Computed values

Ti₄V₂Mo₅ (P1̄, no. 2)
functional: r²SCAN
elastic constant (C11): 230 GPa
elastic constant (C12): 134 GPa
elastic constant (C13): 141 GPa
elastic constant (C22): 247 GPa
elastic constant (C23): 148 GPa
elastic constant (C33): 255 GPa

Na6MnS4 (P63mc)
functional: r²SCAN
gap slope with pressure: 68.4 meV/GPa
calculated gap slope with log volume: -2.26 eV
calculated least direct gap slope with log volume: -2.26 eV
log moment slope with log volume: 0.01
hydrostatic bulk modulus: 33.0 GPa

YFeGe2 (Pnma)
functional: r²SCAN
mean spins with what they induce (Fe): 2.34 μB

C₁₄H₂₆N₄ (P1̄, no. 2)
functional: r2SCAN+rVV10
elastic constant (C11): 14.9 GPa
elastic constant (C12): 5.5 GPa
elastic constant (C13): 10.4 GPa
elastic constant (C22): 23.3 GPa
elastic constant (C23): 5.7 GPa
elastic constant (C33): 24.9 GPa

Cs₃Bi₂ (C2/c, no. 15)
functional: r2SCAN+rVV10
mean Bader basin volume (Cs): 43.1 Å³
mean Bader basin volume (Bi): 60.3 Å³

ZnIn (P6₃/mmc, no. 194)
functional: r²SCAN
permittivity at 633 nm (ε1): -39
permittivity at 633 nm (ε2): 22

SrPt₃In₃ (Pmmn, no. 59)
functional: r²SCAN
field gradient Vzz (Sr): 1.05 ×10²¹ V/m²
field gradient's asymmetry (Sr): 0.21
quadrupole coupling size (Sr): 7.76 MHz
highest NQR line (Sr): 1.29 MHz

Zr₆AlC₄ (Cmcm, no. 63)
functional: r²SCAN
states at the Fermi level per eV per atom of its element (Zr 4d): 0.56
states at the Fermi level per eV per atom of its element (Al 3p): 0.22
states at the Fermi level per eV per atom of its element (C 2p): 0.097

AgV₂O₆H (C2/c, no. 15)
functional: r²SCAN
mean Bader charge (Ag): 0.81 e
mean Bader charge (V): 2.29 e
mean Bader charge (O): -1.01 e
mean Bader charge (H): 0.67 e

RhPt3Sn4 (P2/m)
functional: r²SCAN
bulk modulus: 146 GPa

SrAgAuSn₂ (I4̄m2, no. 119)
functional: r²SCAN
electrons per atom (filled shells, Ag 4d): 9.8
band centre from the Fermi level (filled shells, Ag 4d): -5.14 eV
electrons per atom (filled shells, Au 5d): 9.7
band centre from the Fermi level (filled shells, Au 5d): -4.80 eV
electrons per atom (filled shells, Sn 5s): 1.6
band centre from the Fermi level (filled shells, Sn 5s): -7.55 eV

MnO(SO4) (C2/c)
functional: r2SCAN+U
gap slope with pressure: 31.4 meV/GPa
calculated gap slope with log volume: -2.81 eV
calculated least direct gap slope with log volume: -3.19 eV
log moment slope with log volume: 0.26
hydrostatic bulk modulus: 89.4 GPa